Relaxed structures from a DFT study of these cases:
- an N vacancy with added H near the interface of Al2O3 on Al0.25Ga0.75N(0001)
- an N vacancy near the interface of Al2O3 on Al0.25Ga0.75N(0001)

They can include metastable forms and reference structures, such as a clean host or a free molecule. Learned potentials proposed many of the starting structures, and made any amorphous part.

A periodic cell (Al71Ga56H5N74O79), relaxed in r2SCAN:
285
Lattice="11.4785 0 0 -0.4415 11.47 0 -0.3357 -0.4538 23.5157" pbc="T T T"
N 3.502 0.891 0.009
N 5.591 3.183 0.018
N 0.809 10.096 0.049
N 8.739 2.404 0.133
N 2.53 4.003 0.109
N 10.966 4.796 0.128
N 7.86 5.5 0.051
N 0.368 1.684 0.185
N 4.727 6.299 0.17
N 6.936 8.599 0.171
N 3.958 9.336 0.239
N 6.551 0.167 0.297
N 1.748 7.083 0.263
N 10.059 7.846 0.308
N 9.129 10.928 0.305
Al 5.189 1.459 0.713
Ga 2.191 2.182 0.718
Ga 7.367 3.723 0.674
Ga 4.329 4.475 0.74
Ga 10.491 3.002 0.752
Ga 1.238 5.26 0.813
Ga 9.585 6.008 0.812
Ga 6.55 6.768 0.766
Al 3.501 7.575 0.829
Ga 0.371 8.354 0.845
Al 5.678 9.836 0.844
Ga 2.575 10.625 0.751
Ga 10.968 11.341 0.799
Al 8.301 0.722 0.862
Ga 8.684 9.097 0.886
N 5.195 1.387 2.65
N 8.269 0.675 2.734
N 2.169 2.161 2.684
N 10.537 2.961 2.697
N 7.426 3.723 2.659
N 4.326 4.491 2.694
N 6.539 6.788 2.719
N 3.412 7.55 2.715
N 5.678 9.875 2.722
N 2.567 10.658 2.704
N 10.968 11.361 2.738
N 1.256 5.298 2.756
N 9.632 6.008 2.757
N 0.413 8.297 2.783
N 8.744 9.081 2.801
Al 6.534 0.162 3.302
Al 3.462 0.921 3.312
Ga 8.755 2.465 3.341
Ga 5.66 3.203 3.277
Ga 2.567 3.966 3.334
Ga 7.851 5.496 3.35
Ga 4.767 6.277 3.344
Ga 3.886 9.352 3.333
Ga 0.385 1.686 3.352
Ga 10.969 4.737 3.383
Al 1.702 7.036 3.376
Ga 10.089 7.799 3.382
Ga 6.971 8.567 3.395
Ga 0.827 10.104 3.392
Ga 9.186 10.879 3.384
N 6.577 0.129 5.184
N 3.441 0.876 5.218
N 5.681 3.231 5.217
N 0.342 1.698 5.305
N 8.814 2.455 5.295
N 2.566 3.953 5.282
N 10.954 4.683 5.339
N 7.841 5.529 5.299
N 4.813 6.3 5.301
N 1.688 7.013 5.274
N 10.063 7.818 5.331
N 7.015 8.534 5.344
N 3.861 9.365 5.279
N 0.855 10.105 5.335
N 9.206 10.81 5.332
Ga 5.248 1.421 5.774
Ga 8.322 0.655 5.903
Ga 2.135 2.162 5.936
Al 10.535 2.932 5.949
Ga 7.448 3.715 5.898
Ga 4.339 4.486 5.876
Ga 9.633 6.004 5.924
Al 6.552 6.779 5.904
Ga 3.449 7.567 5.923
Ga 0.375 8.306 5.945
Al 8.758 9.061 5.927
Ga 5.653 9.837 5.895
Al 2.583 10.617 5.908
Ga -0.059 -0.106 5.963
Ga 1.252 5.227 5.959
N 5.332 1.447 7.659
N 4.286 4.461 7.817
N 6.554 6.763 7.792
N 8.772 9.06 7.824
N 5.596 9.824 7.846
N 2.601 10.591 7.806
N -0.026 -0.09 7.919
N 8.346 0.669 7.859
N 2.112 2.165 7.907
N 10.536 2.866 7.858
N 7.492 3.679 7.851
N 1.286 5.178 7.934
N 9.648 5.98 7.867
N 3.448 7.605 7.878
N 0.378 8.286 7.896
Ga 6.563 0.14 8.418
Ga 3.572 0.919 8.421
Ga 5.675 3.217 8.371
Ga 4.768 6.268 8.411
Ga 6.978 8.571 8.435
Al 8.784 2.412 8.462
Al 2.598 3.896 8.511
Ga 10.938 4.679 8.51
Ga 7.869 5.487 8.474
Ga 1.702 7.008 8.525
Ga 10.082 7.761 8.509
Al 3.857 9.365 8.497
Ga 0.851 10.074 8.538
Ga 9.229 10.845 8.499
Al 0.38 1.647 8.559
N 5.572 3.179 10.336
N 4.754 6.235 10.326
N 6.452 0.129 10.393
Ga 4.873 1.339 10.422
N 8.766 2.418 10.356
N 2.648 3.857 10.417
N 7.808 5.454 10.428
N 6.928 8.626 10.371
N 3.801 9.422 10.419
N 9.197 10.833 10.446
N 0.281 1.631 10.489
N 10.885 4.644 10.481
N 1.693 6.964 10.501
N 10.055 7.705 10.461
N 0.84 10.003 10.512
Ga 7.356 3.621 10.918
Ga 1.26 5.104 10.913
Ga 8.241 0.634 11.046
Al 10.462 2.881 11.047
Al 4.359 4.488 10.954
Ga 6.497 6.788 10.953
Ga 3.485 7.543 11.027
Ga 8.737 9.058 10.994
Al 5.587 9.851 10.964
Ga 0.335 8.196 11.146
Ga -0.074 -0.203 11.17
Ga 2.14 1.947 11.249
Ga 9.545 5.939 11.166
Al 2.464 10.597 11.261
H 8.259 0.627 12.585
O 4.741 4.749 12.689
O 6.636 7.217 12.73
O 5.378 9.749 12.715
O 7.26 3.325 12.779
O 1.086 5.048 12.753
O 3.862 7.339 12.831
O 9.067 8.927 12.825
O 10.353 2.99 12.889
O 1.735 2.521 13.02
O 9.07 6.056 13.035
O -0.226 10.722 12.982
O 0.21 7.888 13.081
O 2.619 10.683 13.062
O 4.45 2.192 13.272
Al 8.182 7.594 13.551
H 4.831 1.386 13.696
Al 8.723 2.85 13.721
Al 5.626 3.503 13.654
Al 0.447 3.617 13.705
Al 5.332 8.107 13.69
Al 0.784 6.393 13.834
Al 4.232 10.52 13.81
Al 3.926 5.852 13.929
Al 10.577 9.227 13.927
Al 1.572 -0.25 14.217
Al 2.858 2.561 14.414
O 8.591 1.3 14.629
O 5.448 0.376 14.711
O -0.337 5.199 14.714
O 2.318 6.254 14.726
O 6.974 8.492 14.736
Al 9.307 5.659 14.826
O 3.986 4.062 14.907
O 5.107 6.684 14.948
O 4.322 9.192 14.907
O 0.339 0.847 14.995
O 9.633 7.555 15.008
O 6.502 2.956 15.15
O 8.936 3.919 15.063
O 9.431 10.202 15.093
Al 10.094 0.463 15.245
O 2.933 0.87 15.155
O 0.726 9.722 15.157
O 1.302 3.229 15.324
Al 6.947 1.09 15.403
O 7.522 5.846 15.543
Al 7.957 9.54 15.804
Al 6.494 7.215 16.028
Al 7.434 4.149 16.204
Al 4.386 0.804 16.335
O 7.184 11.001 16.351
Al 0.596 1.93 16.497
Al -0.188 4.934 16.504
Al 2.309 6.457 16.474
Al 4.334 4.072 16.648
Al 4.035 9.042 16.595
O 10.302 1.307 16.758
O 9.696 5.73 16.846
O 2.493 8.185 16.773
Al 0.964 9.187 16.8
O 0.675 6.333 16.949
Al 9.632 7.531 16.915
O 6.061 1.304 16.993
O 7.967 8.198 16.978
O 3.816 2.425 17.081
O 5.3 7.935 17.245
O 5.925 4.533 17.307
O 10.774 8.851 17.314
O 3.912 10.694 17.27
O -0.144 3.436 17.415
O 3.221 5.262 17.389
O 8.465 3.736 17.669
Al 7.111 0.284 17.887
Al 9.558 2.396 17.897
O 1.509 1.359 17.978
O 1.557 9.862 18.391
O 8.443 1.115 18.589
Al 9.048 5.284 18.581
Al 3.278 2.293 18.781
O 9.705 7.162 18.872
Al 5.061 7.604 18.971
Al 10.26 9.249 18.997
Al 1.51 -0.032 19.112
Al 5.884 4.584 19.142
O 5.874 10.716 19.066
O 2.098 3.628 19.196
O 3.736 8.763 19.25
O 8.661 10.064 19.193
Al 4.056 10.606 19.201
O -0.646 10.97 19.196
Al 0.275 3.385 19.28
Al 2.902 5.271 19.286
O 3.399 0.581 19.438
O 10.519 2.116 19.402
O 10.682 4.882 19.365
O 4.638 5.953 19.394
O 1.678 6.604 19.391
Al 9.814 0.426 19.523
O 4.782 3.206 19.532
Al 1.937 8.407 19.526
O 7.539 5.151 19.605
Al -0.187 6.604 19.671
Al 7.093 9.633 19.714
O 6.508 8.031 19.8
O 0.114 8.458 19.95
O 1.58 -0.305 21.019
O 6.723 2.015 21.197
O 0.528 3.532 21.183
O 3.02 5.053 21.187
O 3.971 10.563 21.171
O 9.292 0.554 21.258
O 2.048 8.626 21.34
O 3.398 2.221 21.431
Al 5.224 2.851 21.43
O 5.799 4.683 21.394
O 10.794 6.266 21.422
O 8.954 3.781 21.457
Al 7.604 5.063 21.532
O 7.223 9.709 21.484
Al 3.178 0.402 21.558
O 8.018 6.863 21.602
O 4.824 7.592 21.583
O 10.011 9.209 21.595
Al 0.472 9.545 21.624
Al 2.221 3.561 21.747
Al 6.63 8.015 21.749
Al 8.338 2.055 21.759
Al 10.602 4.459 21.756
Al 4.47 5.835 21.812
Al 3.672 8.951 21.895
Al 9.633 7.466 21.999
Al 8.747 10.418 22.003
H 0.026 1.205 22.679
H 6.247 -0.308 22.788
H 1.378 6.642 22.758

A periodic cell (Al71Ga56H5N74O79), relaxed in r2SCAN:
285
Lattice="11.4785 0 0 -0.4415 11.47 0 -0.3357 -0.4538 23.5157" pbc="T T T"
N 3.494 0.883 0.019
N 5.578 3.177 0.043
N 2.53 3.998 0.126
N 10.95 4.794 0.12
N 7.844 5.495 0.071
N 0.802 10.086 0.068
N 0.359 1.679 0.201
N 8.727 2.397 0.153
N 4.71 6.29 0.213
N 6.922 8.59 0.188
N 6.54 0.161 0.318
N 1.737 7.079 0.288
N 10.042 7.842 0.336
N 3.949 9.326 0.259
N 9.117 10.917 0.335
Al 5.178 1.456 0.729
Ga 2.185 2.177 0.728
Ga 7.353 3.718 0.688
Ga 10.48 3.004 0.754
Ga 4.322 4.463 0.772
Ga 1.222 5.252 0.813
Ga 9.572 5.997 0.817
Ga 6.54 6.761 0.786
Ga 2.567 10.621 0.765
Ga 10.96 11.336 0.813
Al 8.289 0.718 0.881
Al 3.487 7.572 0.856
Ga 0.357 8.35 0.863
Ga 8.667 9.089 0.907
Al 5.667 9.833 0.862
N 5.181 1.392 2.672
N 2.161 2.166 2.702
N 10.528 2.967 2.709
N 7.409 3.727 2.684
N 4.317 4.491 2.73
N 6.526 6.797 2.741
N 3.402 7.56 2.744
N 5.665 9.887 2.747
N 2.559 10.667 2.725
N 8.252 0.681 2.757
N 1.247 5.301 2.767
N 9.62 6.012 2.77
N 0.402 8.306 2.805
N 8.73 9.088 2.822
N 10.96 11.369 2.757
Al 6.516 0.178 3.332
Al 3.452 0.931 3.337
Ga 5.647 3.198 3.311
Ga 0.378 1.696 3.364
Ga 8.745 2.474 3.35
Ga 2.553 3.969 3.354
Ga 10.958 4.744 3.386
Ga 7.839 5.503 3.359
Ga 4.756 6.283 3.36
Al 1.689 7.042 3.387
Ga 10.076 7.806 3.389
Ga 6.957 8.577 3.411
Ga 3.874 9.365 3.357
Ga 0.821 10.115 3.41
Ga 9.174 10.889 3.394
N 6.549 0.166 5.225
N 3.429 0.897 5.25
N 0.339 1.719 5.327
N 8.804 2.474 5.308
N 5.663 3.229 5.262
N 2.554 3.963 5.31
N 10.943 4.705 5.347
N 7.827 5.549 5.311
N 4.804 6.316 5.318
N 1.679 7.03 5.288
N 10.051 7.839 5.34
N 3.85 9.391 5.312
N 9.193 10.834 5.346
N 7.002 8.558 5.362
N 0.851 10.129 5.361
Ga 8.307 0.677 5.916
Ga 5.212 1.433 5.861
Al 10.525 2.954 5.949
Ga 7.436 3.736 5.904
Ga 4.328 4.504 5.892
Ga 9.621 6.025 5.922
Al 6.542 6.803 5.913
Ga 3.442 7.585 5.928
Ga 0.363 8.327 5.945
Al 8.748 9.084 5.934
Ga 5.646 9.866 5.917
Al 2.576 10.649 5.95
Ga -0.072 -0.084 5.97
Ga 2.13 2.172 5.977
Ga 1.24 5.245 5.964
N 5.261 1.464 7.775
N 4.273 4.492 7.836
N 6.543 6.801 7.802
N 8.765 9.094 7.831
N -0.037 -0.055 7.93
N 8.327 0.701 7.872
N 10.524 2.901 7.857
N 7.476 3.711 7.854
N 1.274 5.211 7.947
N 9.637 6.015 7.865
N 3.447 7.631 7.886
N 0.368 8.32 7.897
N 5.598 9.87 7.867
N 2.604 10.64 7.861
N 2.108 2.19 7.969
Ga 5.666 3.25 8.402
Ga 4.767 6.293 8.418
Ga 6.974 8.611 8.443
Ga 6.549 0.187 8.477
Al 8.77 2.447 8.452
Al 2.588 3.936 8.505
Ga 10.919 4.714 8.505
Ga 7.86 5.524 8.468
Ga 1.693 7.047 8.509
Ga 10.072 7.795 8.507
Al 3.868 9.391 8.489
Ga 0.839 10.107 8.536
Ga 9.216 10.879 8.506
Ga 3.56 0.95 8.617
Al 0.353 1.684 8.553
N 8.757 2.467 10.333
N 5.608 3.28 10.336
N 4.758 6.26 10.341
N 6.493 0.19 10.438
N 2.635 3.916 10.433
N 7.812 5.526 10.419
N 6.932 8.68 10.378
N 3.839 9.432 10.401
N 0.224 1.692 10.494
N 10.868 4.696 10.476
N 1.697 7.021 10.488
N 10.053 7.75 10.457
N 0.831 10.03 10.508
N 9.215 10.872 10.453
Ga 5.013 1.475 10.78
Ga 7.388 3.7 10.905
Ga 1.224 5.196 10.896
Al 4.379 4.529 10.99
Ga 6.502 6.847 10.961
Ga 3.5 7.579 10.984
Ga 8.741 9.102 11.005
Al 5.61 9.915 10.989
Ga 8.277 0.687 11.062
Al 10.409 2.947 11.053
Ga 0.32 8.231 11.145
Ga -0.073 -0.179 11.2
Ga 1.912 2.269 11.22
Ga 9.533 5.999 11.177
Al 2.483 10.475 11.23
H 2.5 0.782 11.387
H 8.347 0.702 12.595
O 4.609 2.009 12.733
O 7.302 3.334 12.734
O 4.728 4.747 12.747
O 1.12 5.034 12.72
O 6.612 7.315 12.73
O 5.381 9.881 12.734
O 3.884 7.472 12.787
O 9.074 8.956 12.829
O 10.357 3.01 12.878
O 9.014 6.097 13.016
O -0.227 10.736 13.005
O 2.62 10.656 12.986
O 1.766 2.523 13.099
O 0.232 7.894 13.056
Al 5.648 3.323 13.578
Al 8.17 7.634 13.56
Al 0.425 3.653 13.733
Al 5.347 8.262 13.701
Al 8.717 2.841 13.753
Al 3.991 6.018 13.803
Al 0.829 6.398 13.8
Al 4.219 10.695 13.831
Al 3.267 2.171 13.968
Al 10.574 9.198 13.959
Al 1.136 11.15 14.239
O 8.675 1.269 14.634
O -0.366 5.336 14.606
O 2.405 6.166 14.656
O 5.518 0.427 14.793
O 4.139 3.501 14.831
Al 9.325 5.689 14.809
O 6.978 8.538 14.758
O 5.108 6.748 14.923
O 4.3 9.288 14.885
O 3.056 0.706 14.996
O 9.609 7.586 14.997
O 0.422 0.787 15.103
O 6.675 2.898 15.058
O 9.01 3.94 15.059
O 0.737 9.635 15.142
O 9.466 10.189 15.129
Al 10.15 0.445 15.283
Al 7.028 1.081 15.435
O 0.811 3.366 15.453
O 7.527 5.841 15.541
Al 7.995 9.536 15.853
Al 6.51 7.22 16.02
Al 7.478 4.123 16.176
Al 4.482 0.762 16.345
Al -0.124 4.744 16.372
Al 2.355 6.354 16.425
O 7.239 10.999 16.409
Al 0.529 1.929 16.581
Al 4.331 3.854 16.574
Al 4.037 9.026 16.568
O 2.519 8.103 16.735
O 10.283 1.285 16.805
O 9.747 5.684 16.833
Al 0.985 9.103 16.792
O 0.73 6.168 16.869
Al 9.648 7.469 16.917
O 6.13 1.338 17.03
O 7.986 8.162 16.99
O 3.792 2.266 17.137
O 5.912 4.406 17.219
O 5.312 7.936 17.23
O 3.253 5.106 17.286
O 10.8 8.778 17.315
O 3.937 10.665 17.291
O -0.233 3.413 17.591
O 8.465 3.703 17.673
Al 7.138 0.289 17.933
O 1.49 1.326 18.018
Al 9.584 2.387 17.976
O 1.564 9.805 18.375
Al 9.064 5.245 18.569
O 8.46 1.102 18.663
Al 3.255 2.234 18.822
O 9.718 7.116 18.876
Al 5.878 4.536 19.043
Al 5.062 7.574 18.952
Al 10.263 9.201 18.99
Al 1.507 -0.088 19.116
O 5.883 10.701 19.089
O 2.092 3.591 19.222
Al 2.915 5.216 19.25
O 8.666 10.017 19.208
Al 4.067 10.567 19.216
O -0.646 10.917 19.196
O 4.639 5.91 19.299
O 3.736 8.725 19.26
Al 0.261 3.353 19.359
O 1.676 6.557 19.36
O 3.389 0.524 19.476
O 10.529 2.057 19.506
O 4.781 3.184 19.532
O 10.626 4.841 19.522
Al 1.939 8.361 19.535
Al 9.826 0.382 19.569
O 7.51 5.123 19.577
Al -0.191 6.572 19.708
Al 7.093 9.604 19.728
O 6.491 8.006 19.811
O 0.114 8.426 19.963
O 1.575 -0.349 21.029
O 6.705 1.988 21.223
O 0.535 3.516 21.232
O 3.032 5.038 21.181
O 3.974 10.523 21.193
O 9.276 0.516 21.297
O 3.395 2.201 21.432
Al 5.218 2.848 21.423
O 5.78 4.673 21.431
O 2.044 8.58 21.353
O 8.921 3.765 21.477
Al 7.577 5.042 21.518
O 10.818 6.289 21.474
O 7.221 9.673 21.5
Al 3.176 0.372 21.556
O 8.014 6.837 21.607
O 4.814 7.551 21.598
O 10.009 9.19 21.622
Al 0.467 9.511 21.636
Al 10.581 4.464 21.718
Al 8.326 2.032 21.771
Al 2.23 3.552 21.761
Al 6.618 7.985 21.758
Al 4.457 5.807 21.862
Al 3.665 8.916 21.911
Al 9.622 7.454 22.026
Al 8.736 10.387 22.033
H 0.018 1.201 22.695
H 6.233 -0.311 22.807
H 1.365 6.648 22.783

A periodic cell (Al71Ga56H5N74O79), relaxed in r2SCAN:
285
Lattice="11.4785 0 0 -0.4415 11.47 0 -0.3357 -0.4538 23.5157" pbc="T T T"
N 3.493 0.884 0.011
N 5.579 3.179 0.03
N 8.726 2.399 0.145
N 2.529 3.999 0.12
N 10.949 4.796 0.12
N 7.843 5.497 0.062
N 0.801 10.087 0.06
N 0.358 1.68 0.192
N 4.71 6.291 0.204
N 6.922 8.59 0.179
N 6.539 0.162 0.307
N 1.736 7.08 0.28
N 10.04 7.845 0.33
N 3.95 9.327 0.251
N 9.117 10.919 0.325
Al 5.178 1.457 0.721
Ga 2.182 2.177 0.722
Ga 7.353 3.721 0.683
Ga 10.48 3.005 0.75
Ga 4.321 4.464 0.766
Ga 1.222 5.254 0.811
Ga 9.571 6.001 0.815
Ga 6.539 6.763 0.782
Al 3.486 7.574 0.85
Ga 2.567 10.621 0.759
Ga 10.959 11.338 0.806
Al 8.288 0.719 0.873
Ga 0.356 8.351 0.857
Ga 8.666 9.091 0.901
Al 5.667 9.834 0.855
N 8.251 0.683 2.746
N 5.18 1.394 2.66
N 2.159 2.167 2.692
N 10.525 2.968 2.701
N 7.408 3.729 2.674
N 4.314 4.493 2.719
N 6.524 6.797 2.734
N 3.399 7.561 2.735
N 5.663 9.887 2.737
N 2.557 10.667 2.715
N 10.957 11.369 2.748
N 1.246 5.302 2.76
N 9.618 6.014 2.764
N 0.4 8.305 2.797
N 8.727 9.089 2.814
Al 6.515 0.178 3.32
Al 3.45 0.932 3.327
Ga 8.743 2.475 3.344
Ga 5.646 3.203 3.3
Ga 2.551 3.97 3.348
Ga 0.376 1.696 3.358
Ga 10.957 4.746 3.382
Ga 7.837 5.505 3.355
Ga 4.753 6.284 3.356
Al 1.688 7.042 3.384
Ga 10.074 7.807 3.385
Ga 6.954 8.578 3.406
Ga 3.872 9.365 3.35
Ga 0.818 10.115 3.402
Ga 9.171 10.89 3.388
N 6.55 0.163 5.208
N 3.427 0.898 5.236
N 5.662 3.238 5.246
N 0.334 1.718 5.316
N 8.8 2.476 5.298
N 2.55 3.963 5.3
N 10.941 4.706 5.339
N 7.824 5.552 5.305
N 4.797 6.317 5.312
N 1.676 7.028 5.282
N 10.047 7.84 5.334
N 3.846 9.391 5.301
N 0.847 10.127 5.349
N 9.188 10.833 5.336
N 6.996 8.558 5.354
Ga 5.216 1.438 5.834
Ga 8.304 0.679 5.909
Al 10.521 2.956 5.941
Ga 7.433 3.737 5.899
Ga 4.322 4.505 5.888
Ga 9.619 6.026 5.918
Al 6.535 6.803 5.909
Ga 3.436 7.587 5.928
Ga 0.362 8.325 5.941
Al 8.742 9.084 5.928
Ga 5.641 9.868 5.909
Al 2.572 10.65 5.936
Ga -0.077 -0.086 5.958
Ga 2.126 2.172 5.968
Ga 1.238 5.243 5.964
N 5.278 1.474 7.739
N 10.519 2.905 7.845
N 7.474 3.715 7.847
N 4.265 4.492 7.829
N 6.532 6.801 7.797
N 8.755 9.092 7.824
N 2.595 10.644 7.842
N -0.048 -0.062 7.911
N 8.325 0.704 7.864
N 1.272 5.203 7.944
N 9.635 6.015 7.86
N 3.438 7.637 7.885
N 0.365 8.314 7.891
N 5.589 9.874 7.857
N 2.1 2.182 7.953
Al 8.768 2.45 8.448
Ga 5.662 3.256 8.39
Ga 4.753 6.293 8.418
Ga 6.96 8.613 8.434
Ga 6.545 0.192 8.463
Al 0.339 1.677 8.542
Al 2.584 3.921 8.522
Ga 10.919 4.714 8.505
Ga 7.855 5.529 8.46
Ga 1.688 7.037 8.515
Ga 10.067 7.795 8.5
Al 3.856 9.402 8.489
Ga 0.832 10.106 8.522
Ga 9.209 10.879 8.497
Ga 3.574 0.954 8.569
N 8.756 2.474 10.331
N 5.602 3.291 10.327
N 4.733 6.271 10.342
N 6.481 0.197 10.426
N 2.635 3.861 10.437
N 7.804 5.535 10.41
N 6.909 8.683 10.37
N 3.807 9.477 10.399
N 9.19 10.865 10.444
N 0.197 1.664 10.467
N 10.869 4.695 10.48
N 1.687 6.994 10.493
N 10.043 7.752 10.451
N 0.815 10.024 10.49
Ga 4.993 1.484 10.733
Ga 7.384 3.707 10.887
Ga 1.25 5.128 10.89
Ga 6.48 6.848 10.944
Ga 8.266 0.692 11.049
Al 10.428 2.938 11.041
Al 4.347 4.523 10.978
Ga 3.475 7.615 10.976
Ga 8.721 9.098 10.985
Al 5.585 9.925 10.977
Ga 2.062 1.867 11.109
Ga 0.323 8.228 11.121
Ga -0.09 -0.192 11.172
Ga 9.53 6 11.161
Al 2.444 10.624 11.195
H 8.326 0.714 12.584
O 4.637 2.019 12.735
O 7.302 3.373 12.723
O 4.712 4.753 12.745
O 1.151 5.032 12.734
O 6.585 7.314 12.719
O 5.378 9.892 12.728
O 3.866 7.492 12.783
O 9.046 8.96 12.817
O 10.346 3.043 12.879
O 9 6.112 13.012
O 0.226 7.906 13.045
O 2.612 10.649 12.976
O -0.232 10.698 12.998
O 1.641 2.435 13.328
Al 8.138 7.641 13.533
Al 5.659 3.348 13.564
Al 8.699 2.873 13.749
Al 5.333 8.276 13.688
Al 0.321 3.796 13.76
Al 3.992 6.037 13.788
Al 0.859 6.435 13.78
Al 4.219 10.706 13.823
H 1.092 1.76 13.886
Al 10.541 9.179 13.935
Al 3.331 2.133 13.97
Al 1.18 11.043 14.196
O 8.688 1.292 14.618
O -0.368 5.4 14.595
O 2.411 6.178 14.659
O 6.975 8.547 14.746
O 5.528 0.437 14.785
O 4.151 3.484 14.833
Al 9.311 5.726 14.799
O 5.105 6.76 14.917
O 4.293 9.301 14.883
O 3.078 0.67 14.991
O 0.469 0.85 14.97
O 6.702 2.911 15.043
O 9.6 7.614 14.995
O 9.029 3.97 15.053
O 9.482 10.213 15.111
Al 10.173 0.468 15.218
O 0.74 9.62 15.164
Al 7.039 1.09 15.42
O 0.73 3.414 15.462
O 7.524 5.854 15.545
Al 8.007 9.546 15.829
Al 6.506 7.236 16.011
Al 7.489 4.133 16.177
Al 4.498 0.755 16.348
Al -0.153 4.776 16.396
Al 2.358 6.351 16.427
O 7.243 11.005 16.383
Al 0.544 1.969 16.581
Al 4.341 3.849 16.573
Al 4.04 9.028 16.565
O 10.335 1.292 16.748
O 2.529 8.097 16.742
O 9.74 5.703 16.836
Al 0.987 9.083 16.808
O 0.73 6.185 16.875
Al 9.637 7.488 16.924
O 6.143 1.345 17.02
O 7.982 8.185 16.983
O 3.798 2.26 17.134
O 5.92 4.402 17.218
O 5.314 7.939 17.227
O 3.251 5.094 17.281
O 10.796 8.785 17.321
O 3.95 10.664 17.294
O -0.229 3.424 17.607
O 8.485 3.698 17.662
Al 7.15 0.284 17.914
Al 9.611 2.378 17.949
O 1.496 1.311 17.979
O 1.571 9.799 18.377
O 8.492 1.09 18.615
Al 9.063 5.245 18.575
Al 3.273 2.236 18.825
O 9.714 7.123 18.881
Al 5.065 7.574 18.949
Al 5.88 4.538 19.044
Al 10.264 9.201 19
Al 1.513 -0.088 19.102
O 5.893 10.709 19.081
O 2.092 3.581 19.22
Al 2.916 5.211 19.25
O 8.669 10.02 19.211
Al 4.075 10.569 19.216
O -0.64 10.917 19.189
O 4.638 5.91 19.288
O 3.742 8.727 19.261
Al 0.257 3.36 19.372
O 1.68 6.554 19.361
O 3.388 0.525 19.465
O 10.541 2.048 19.492
O 4.782 3.186 19.525
O 10.624 4.849 19.521
Al 1.947 8.358 19.538
Al 9.832 0.379 19.564
O 7.512 5.12 19.57
Al -0.19 6.577 19.71
Al 7.095 9.604 19.722
O 6.495 8.005 19.802
O 0.121 8.425 19.962
O 1.578 -0.348 21.02
O 6.71 1.995 21.206
O 0.534 3.523 21.232
O 3.036 5.035 21.173
O 3.978 10.528 21.186
O 9.272 0.519 21.285
O 3.397 2.201 21.422
Al 5.221 2.849 21.427
O 5.782 4.676 21.419
O 2.049 8.583 21.351
O 8.925 3.768 21.471
Al 7.579 5.044 21.519
O 10.82 6.293 21.474
O 7.219 9.674 21.493
Al 3.175 0.373 21.553
O 8.016 6.838 21.599
O 4.817 7.551 21.588
O 10.009 9.194 21.609
Al 0.47 9.514 21.632
Al 10.581 4.47 21.727
Al 8.327 2.037 21.768
Al 2.231 3.551 21.758
Al 6.62 7.986 21.753
Al 4.459 5.808 21.858
Al 3.67 8.919 21.906
Al 9.622 7.458 22.021
Al 8.734 10.389 22.025
H 0.016 1.203 22.686
H 6.233 -0.312 22.797
H 1.364 6.648 22.775
